Within DFT (r2SCAN), Zr4RuCo (I422) is found to have a reflectance at 589 nm of 56.91 %, a refractive index at 589 nm of 3.396, a refractive index at 193 nm of 1.091 and an extinction coefficient at 193 nm of 2.334.
Within DFT (r2SCAN), TiWNiAl5 (P2) (+3% uniaxial strain along [010]) is found to have a reflectance at 589 nm of 48.09 %, a refractive index at 589 nm of 3.504, an extinction coefficient at 589 nm of 2.591, a refractive index at 193 nm of 1.690 and an extinction coefficient at 193 nm of 2.855.
GeMg4O5 (I4/mmm, No. 139) was studied in DFT (r2SCAN) (remark: doubtful), where its reflectance at 589 nm equals 15.74 %.
TaV2Ge2 (P4/mbm) was studied in DFT (PBEsol), where its reflectance at 589 nm equals 53.20 %, its refractive index at 589 nm equals 3.235, its refractive index at 193 nm equals 2.104 and its extinction coefficient at 193 nm equals 2.686.
Within SCAN, NbIr (Pmma, No. 51) is found to have a reflectance at 589 nm of 53.64 %, a refractive index at 589 nm of 3.798, an extinction coefficient at 589 nm of 3.123, a refractive index at 193 nm of 1.532 and an extinction coefficient at 193 nm of 2.801.
Within HSEsol, PF3 (Ama2) (remark: doubtful: the result may owe much to the strain of another method's geometry) is found to have a reflectance at 589 nm of 3.099 %, a refractive index at 589 nm of 1.427, a refractive index at 193 nm of 1.631 and an extinction coefficient at 193 nm of 0.000.
Within DFT (PBEsol), Sr6CTeCl6 (P4/mmm, No. 123) (at the lattice parameters of Ca6CTeCl6) is found to have a reflectance at 589 nm of 11.16 %, a refractive index at 589 nm of 1.830, an extinction coefficient at 589 nm of 0.481, a refractive index at 193 nm of 2.217 and an extinction coefficient at 193 nm of 0.725.
Within DFT (PBEsol), MgCdB4 (Fmmm) is found to have a reflectance at 589 nm of 69.08 %, a refractive index at 589 nm of 1.017, an extinction coefficient at 589 nm of 3.015, a refractive index at 193 nm of 3.137 and an extinction coefficient at 193 nm of 1.592.